With PBEsol ΔSCF on r²SCAN+rVV10 geometries, we obtain for a surface Ru atom (bonded to 3 H and 9 Ru, and to C of the adsorbate; 0.7 Å above the adsorbate-free surface's top heavy atom) beside intact adsorbed 1,3-dimethylimidazol-2-ylidene on Ru(0001), with a full layer of H in fcc hollows (coverage 0.99 per nm²) (remark: its lab check passed, but had no case like this; at best metastable, as a reacted form is lower) a core-level Ru 3d5/2 binding energy (from the Fermi level, calibrated to one measured line) of 279.91 eV and a core-level Ru 3d5/2 binding-energy shift (relative to the substrate's own line) of -0.08 eV.